Computed values

Compound, System, Theory, Remark, Result
the gas-phase reaction GeMe3(O2CH) → GeMe3 + O2CH, -, r²SCAN-D4//PBE0-D3(BJ), not checked against measurements, bond dissociation enthalpy (BDE) at 298 K 397.9 kJ mol⁻¹
silicon dioxide, "Si knock-on, α-quartz structure, bonded to 4 O, 180-atom cell at 0 K, kicked about 3° off the line of one of its bonds, away from that neighbour, 66° from pointing at a bonded neighbour, 68° from the c axis, on a line that passes 1.4 Å from the Si atom 4.7 Å ahead, one trajectory after a recoil of 39.1 eV", r2SCAN meta-GGA, not checked against measurements, excess energy of the relaxed damaged cell over the undamaged cell 7.46 eV
vitreous Si₂N₂O, "reaction Si-N + H2 → Si-H + H-N of one molecule with one Si-N bond, one typical site, r(Si–N) = 1.73 Å, CN of attacked Si = 1 O + 3 N, CN of leaving N = 3 Si, θ(Si–N–Si) = 86°, 119° from the reacting bond", r²SCAN+rVV10, not checked against measurements; a learned potential made the glass, pre-reactive complex energy relative to the separated reactants (free molecule and empty glass) 0.90 eV
reactant complex of the gas-phase reaction Hf(CH3O)3Cp + Si(OH)(NH2)3 → Hf(OSi(NH2)3)(CH3O)2Cp + CH3OH, singlet; second reactant: a molecular model of a silanol on nitride; surface modeled: silicon nitride, r²SCAN-D4//ωB97X-D3(BJ), not checked against measurements, enthalpy change from the free reactants at 298 K -57.4 kJ mol⁻¹